DFT results

[DFT (PBEsol)] CoMo₆Ti (space group C2/m, #12), neutral point defect V_{Mo} (next to 3 Co, 10 Mo and 1 Ti), cell size N_atoms = 24 (remark: doubtful: the average over energy may be far from the value at the Fermi level itself, and can even change the other way): DOS within ~0.4 eV of EF = 0.945 states/eV per atom
[DFT-LDA] Al₃Ti₉CN₂ (space group P3̄m1, #164): DOS within ~0.4 eV of EF = 0.927 states/eV per atom
[HSE06 hybrid DFT] Ta10Ge5Si (space group F222), W substituting for Ta (4-fold site), 1 in 20: DOS within ~0.4 eV of EF = 0.343 states/eV per atom
[r2SCAN meta-GGA] GaFeMn₂ (space group P4/mmm, #123), neutral point defect V_{Ga}, cell size N_atoms = 32 (remark: doubtful: it relaxed to a cell whose proportions differ from the given one's by over 8%): DOS within ~0.4 eV of EF = 0.585 states/eV per atom, DOS spin polarization near EF = -53.37 %, total spin magnetic moment of the cell = 76.01 Bohr magnetons, maximum local spin moment = 3.643 Bohr magnetons